formula; space group; system; method; remark; result
Hg2Cd; I4/mmm; relaxed using the r2SCAN functional; r²SCAN + Boltzmann transport with a constant mean free path; "this method missed its lab check; the lattice has imaginary phonons at 295 K in one or more functionals; the mean Hall coefficient's sign depends on the scattering that is assumed; the bands' parts of the mean Hall coefficient nearly cancel, so unequal scattering could change even its sign"; "low-field Hall coefficient R0 for H ∥ a at T = 295 K 0.535 ×10⁻¹⁰ m³/C; normal Hall coefficient at 295 K in a weak magnetic field parallel to c (negative for n-type conduction) 0.331 ×10⁻¹⁰ m³/C; ordinary Hall coefficient R0 in the weak-field limit at 295 K, averaged over directions (negative for electron-like carriers) 0.467 ×10⁻¹⁰ m³/C"
Li3Al2; R-3m; relaxed using the r2SCAN functional; r²SCAN + Boltzmann transport with a constant mean free path; this method missed its lab check; "low-field Hall coefficient R0 for H ∥ a at T = 295 K 2.40 ×10⁻¹⁰ m³/C; normal Hall coefficient at 295 K in a weak magnetic field parallel to c (negative for n-type conduction) 6.69 ×10⁻¹⁰ m³/C; ordinary Hall coefficient R0 in the weak-field limit at 295 K, averaged over directions (negative for electron-like carriers) 3.83 ×10⁻¹⁰ m³/C"
Nb5Sb4; I4/m; relaxed using the r2SCAN functional; PBEsol + Boltzmann transport with a constant relaxation time; the same calculation in r2SCAN missed its lab check on Hall coefficients for a constant mean free path; "low-field Hall coefficient R0 for H ∥ a at T = 295 K -2.17 ×10⁻¹⁰ m³/C; normal Hall coefficient at 295 K in a weak magnetic field parallel to c (negative for n-type conduction) -11.7 ×10⁻¹⁰ m³/C; ordinary Hall coefficient R0 in the weak-field limit at 295 K, averaged over directions (negative for electron-like carriers) -5.36 ×10⁻¹⁰ m³/C"
D022 VNi3; -; relaxed using the r2SCAN functional; PBEsol + Boltzmann transport with a constant mean free path; "the same calculation in r2SCAN missed its lab check; a component's sign depends on the scattering that is assumed"; "low-field Hall coefficient R0 for H ∥ a at T = 295 K 0.802 ×10⁻¹⁰ m³/C; normal Hall coefficient at 295 K in a weak magnetic field parallel to c (negative for n-type conduction) -0.346 ×10⁻¹⁰ m³/C; ordinary Hall coefficient R0 in the weak-field limit at 295 K, averaged over directions (negative for electron-like carriers) 0.420 ×10⁻¹⁰ m³/C"
Ta; Im-3m; relaxed using the r2SCAN functional; PBEsol + Boltzmann transport with a constant relaxation time; the same calculation in r2SCAN missed its lab check on Hall coefficients for a constant mean free path; 295 K ordinary Hall coeff. (low field, − for electrons, + for holes) 0.762 ×10⁻¹⁰ m³/C
C11b Hf2Cu; -; relaxed using the r2SCAN functional; LAK + Boltzmann transport with a constant relaxation time; "the same calculation in r2SCAN missed its lab check on Hall coefficients for a constant mean free path; a component's sign depends on the scattering that is assumed"; "low-field Hall coefficient R0 for H ∥ a at T = 295 K 8.90 ×10⁻¹⁰ m³/C; normal Hall coefficient at 295 K in a weak magnetic field parallel to c (negative for n-type conduction) 0.464 ×10⁻¹⁰ m³/C; ordinary Hall coefficient R0 in the weak-field limit at 295 K, averaged over directions (negative for electron-like carriers) 6.09 ×10⁻¹⁰ m³/C"
orthorhombic Cu2GeSe3; -; at the r2SCAN equilibrium geometry, lattice constants ordered a < c < b; r²SCAN with spin–orbit coupling + Boltzmann transport with a constant mean free path; "the same calculation in r2SCAN missed its lab check; it has a gap, or nearly one, in some functional, so may be no metal; a component's sign depends on the scattering that is assumed; so anisotropic that a polycrystal's value can lie far from the mean"; "low-field Hall coefficient R0 for H ∥ a at T = 295 K -95.5 ×10⁻¹⁰ m³/C; ordinary RH at 295 K (H ∥ b, low-field limit, negative if electron-like) 55.2 ×10⁻¹⁰ m³/C; normal Hall coefficient at 295 K in a weak magnetic field parallel to c (negative for n-type conduction) -85.5 ×10⁻¹⁰ m³/C; ordinary Hall coefficient R0 in the weak-field limit at 295 K, averaged over directions (negative for electron-like carriers) -41.9 ×10⁻¹⁰ m³/C"
Mo2CoB2; Immm; r²SCAN geometry, a < b < c setting; LAK + Boltzmann transport with a constant mean free path; the same calculation in r2SCAN missed its lab check; "low-field Hall coefficient R0 for H ∥ a at T = 295 K 0.597 ×10⁻¹⁰ m³/C; ordinary RH at 295 K (H ∥ b, low-field limit, negative if electron-like) -0.184 ×10⁻¹⁰ m³/C; normal Hall coefficient at 295 K in a weak magnetic field parallel to c (negative for n-type conduction) 1.84 ×10⁻¹⁰ m³/C; ordinary Hall coefficient R0 in the weak-field limit at 295 K, averaged over directions (negative for electron-like carriers) 0.750 ×10⁻¹⁰ m³/C"
rock salt SnSb; Fm-3m; relaxed using the r2SCAN functional; LAK + Boltzmann transport with a constant mean free path; "the same calculation in r2SCAN missed its lab check; without dispersion, so weakly bound layers or chains may lie too far apart"; 295 K ordinary Hall coeff. (low field, − for electrons, + for holes) -1.67 ×10⁻¹⁰ m³/C
Nb5Se4; I4/m; r2SCAN structure; r²SCAN with spin–orbit coupling + Boltzmann transport with a constant mean free path; the same calculation in r2SCAN missed its lab check; "low-field Hall coefficient R0 for H ∥ a at T = 295 K -1.10 ×10⁻¹⁰ m³/C; normal Hall coefficient at 295 K in a weak magnetic field parallel to c (negative for n-type conduction) -6.59 ×10⁻¹⁰ m³/C; ordinary Hall coefficient R0 in the weak-field limit at 295 K, averaged over directions (negative for electron-like carriers) -2.93 ×10⁻¹⁰ m³/C"
LaAl2Ge2; P-3m1; relaxed using the r2SCAN functional; PBEsol + Boltzmann transport with a constant mean free path; "the same calculation in r2SCAN missed its lab check; so anisotropic that a polycrystal's value can lie far from the mean"; "low-field Hall coefficient R0 for H ∥ a at T = 295 K -7.00 ×10⁻¹⁰ m³/C; normal Hall coefficient at 295 K in a weak magnetic field parallel to c (negative for n-type conduction) -1.99 ×10⁻¹⁰ m³/C; ordinary Hall coefficient R0 in the weak-field limit at 295 K, averaged over directions (negative for electron-like carriers) -5.33 ×10⁻¹⁰ m³/C"
CrGa4; Im-3m; relaxed using the r2SCAN functional; HSE06 + Boltzmann transport with a constant relaxation time; "the same calculation in r2SCAN missed its lab check on Hall coefficients for a constant mean free path; its Fermi surface is small, so slight doping could change this greatly; the mean Hall coefficient's sign depends on the scattering that is assumed; may not be converged"; 295 K ordinary Hall coeff. (low field, − for electrons, + for holes) 72.2 ×10⁻¹⁰ m³/C
LuAg2; I4/mmm; -; RPBE + Boltzmann transport with electron-phonon scattering; the same calculation in r2SCAN missed its lab check on Hall coefficients for a constant mean free path; "low-field Hall coefficient R0 for H ∥ a at T = 295 K -3.00 ×10⁻¹⁰ m³/C; normal Hall coefficient at 295 K in a weak magnetic field parallel to c (negative for n-type conduction) 0.570 ×10⁻¹⁰ m³/C; ordinary Hall coefficient R0 in the weak-field limit at 295 K, averaged over directions (negative for electron-like carriers) -1.81 ×10⁻¹⁰ m³/C; Hall mobility μH limited by electron-phonon scattering (T = 295 K, from orientationally averaged quantities) 24 cm² V⁻¹ s⁻¹"
LuPt2Si2; I4/mmm; relaxed using the r2SCAN functional; r²SCAN with spin–orbit coupling + Boltzmann transport with a constant relaxation time; "the same calculation in r2SCAN missed its lab check on Hall coefficients for a constant mean free path; a component's sign depends on the scattering that is assumed"; "low-field Hall coefficient R0 for H ∥ a at T = 295 K 1.97 ×10⁻¹⁰ m³/C; normal Hall coefficient at 295 K in a weak magnetic field parallel to c (negative for n-type conduction) -0.698 ×10⁻¹⁰ m³/C; ordinary Hall coefficient R0 in the weak-field limit at 295 K, averaged over directions (negative for electron-like carriers) 1.08 ×10⁻¹⁰ m³/C"
silver subfluoride (Ag2F); P-3m1; r2SCAN structure; PBEsol + Boltzmann transport with a constant mean free path; "the same calculation in r2SCAN missed its lab check; so anisotropic that a polycrystal's value can lie far from the mean"; "low-field Hall coefficient R0 for H ∥ a at T = 295 K -1.72 ×10⁻¹⁰ m³/C; normal Hall coefficient at 295 K in a weak magnetic field parallel to c (negative for n-type conduction) -2.70 ×10⁻¹⁰ m³/C; ordinary Hall coefficient R0 in the weak-field limit at 295 K, averaged over directions (negative for electron-like carriers) -2.04 ×10⁻¹⁰ m³/C"
hcp Hf; -; relaxed using the r2SCAN functional; LAK + Boltzmann transport with a constant relaxation time; the same calculation in r2SCAN missed its lab check on Hall coefficients for a constant mean free path; "low-field Hall coefficient R0 for H ∥ a at T = 295 K -2.73 ×10⁻¹⁰ m³/C; normal Hall coefficient at 295 K in a weak magnetic field parallel to c (negative for n-type conduction) -0.547 ×10⁻¹⁰ m³/C; ordinary Hall coefficient R0 in the weak-field limit at 295 K, averaged over directions (negative for electron-like carriers) -2.00 ×10⁻¹⁰ m³/C"